First-principles data

gaseous CoBr
functional: ωB97M(2)//PBE0-D3(BJ)
energy of the broken-symmetry singlet relative to the triplet: 70.6 kJ/mol

gaseous [MoF5]2
functional: r2SCAN-D4//PBE0-D3(BJ)
remark: a ground state's spin is unsure
energy of the broken-symmetry singlet relative to the triplet: 0.5 kJ/mol

gaseous TiF2
functional: PBE0-D3(BJ)
energy of the broken-symmetry singlet relative to the triplet: 40.2 kJ/mol

gaseous NbCl3
functional: r2SCAN-D4//PBE0-D3(BJ)
energy of the broken-symmetry singlet relative to the triplet: 16.5 kJ/mol

gaseous NiI2
functional: PBE0-D3(BJ)
energy of the broken-symmetry singlet relative to the triplet: 52.5 kJ/mol

gaseous MoHCl3(NCMe)2, NCMe: acetonitrile
functional: PBE0-D3(BJ)
energy of the broken-symmetry singlet relative to the triplet: 32.9 kJ/mol

gaseous [WCl5]2
functional: ωB97M-V//PBE0-D3(BJ)
remark: a ground state's spin is unsure
energy of the broken-symmetry singlet relative to the triplet: 1.0 kJ/mol

gaseous [V(NCO)4]2
functional: ωB97M(2)//PBE0-D3(BJ)
remark: a ground state's spin is unsure
energy of the broken-symmetry singlet relative to the triplet: 0.3 kJ/mol

gaseous WHF3
functional: ωB97M-V//PBE0-D3(BJ)
energy of the broken-symmetry singlet relative to the triplet: 36.5 kJ/mol

gaseous WBr4
functional: ωB97M(2)//PBE0-D3(BJ)
energy of the broken-symmetry singlet relative to the triplet: 28.0 kJ/mol

gaseous IrHF4
functional: ωB97M(2)//PBE0-D3(BJ)
remark: spin-orbit coupling is treated only roughly; a ground state's spin is unsure
energy of the broken-symmetry singlet relative to the triplet: 3.5 kJ/mol